ordered Hf₀.₇₅Zr₀.₂₅O₂ (No. 121), neutral Hf monovacancy (site 2 of 2), supercell of 24 atoms
functional: vdW-DF-cx
calculated widest gap near the Fermi level: 3.715 eV
calculated gap between filled and empty levels: 0.000 eV